r²SCAN with a full core hole predicts that the O atom (of those within 4 Å) whose 1s level changes most at an O vacancy (charge +2) in amorphous oxide of In and Zn in the atomic ratio 2:1 (remark: such values missed their lab check; a learned potential made the glass; some sites aren't minima in HSE06; some sites include a lasting rearrangement of the glass) has a scatter (1σ) of the centroid of the O K-edge absorption (over 35 sites) of 0.19 eV, a centroid of the O K-edge absorption (over 528 to 548 eV, with 1 eV broadening, calibrated to ZnO's measured peak, mean over the 4 sites where it's bonded to 2 In and 1 Zn) of 538.24 eV, a centroid of the O K-edge absorption (over 528 to 548 eV, with 1 eV broadening, calibrated to ZnO's measured peak, mean over the 3 sites where it's bonded to 2 In and 2 Zn) of 538.35 eV, a centroid of the O K-edge absorption (over 528 to 548 eV, with 1 eV broadening, calibrated to ZnO's measured peak, mean over the 4 sites where it's bonded to 3 In) of 538.32 eV, a centroid of the O K-edge absorption (over 528 to 548 eV, with 1 eV broadening, calibrated to ZnO's measured peak, mean over the 9 sites where it's bonded to 3 In and 1 Zn) of 538.17 eV and a centroid of the O K-edge absorption (over 528 to 548 eV, with 1 eV broadening, calibrated to ZnO's measured peak, mean over the 12 sites where it's bonded to 4 In) of 538.11 eV.